{"compound": "monoclinic HfO2", "space_group": "P21/c", "system": "S on O's site next to interstitial H", "method": "HSE06", "remark": "S_O–H_i(+5) may not be converged; a level of S_O–H_i may be missing", "pair binding energy (S_O⁺⁴ + H_i⁺¹ → (S_O-H_i)⁺⁵, > 0 is attractive) [eV]": -0.53}